| Crystal | Case | Theory | Remark | Result |
|---|---|---|---|---|
| reduced-density amorphous InGaZnO$_4$ (ρ = 4.75 g cm⁻³) | In atom (bonded to 6 O at 2.10 to 2.65 Å), quenched structure 2, no defects | r2SCAN with semicore states | such values missed their lab check, which had only other elements; a learned potential made the glass | ¹¹⁵In quadrupolar coupling constant C_Q 324 MHz |
| methylated amorphous SiO2 (a model of SiOCH), with 2.8 Si-CH3 and 1.4 OH per nm², carrying the product of O-H* + Ru(EtCp)2 → O-Ru(EtCp)* + EtCpH | H2 adsorbed, 1.45 nm² surface unit cell | transition-state theory on r2SCAN+rVV10 | not checked against measurements; one patch of a glass that a learned potential made; the precursor's own reaction is doubtful; the slab may have a lower form | Arrhenius parameter E$_a$ of molecular desorption at 250 °C 0.43 eV; lg(A/s⁻¹) for desorption of the undissociated molecule, T = 250 °C 15.3; log10(k$_{des}$/s⁻¹) for molecular desorption at 150 °C 10.1; log10(k$_{des}$/s⁻¹) for molecular desorption at 250 °C 11.1; log10(k$_{des}$/s⁻¹) for molecular desorption at 350 °C 11.8; log10(k$_{des}$/s⁻¹) for molecular desorption at 450 °C 12.2 |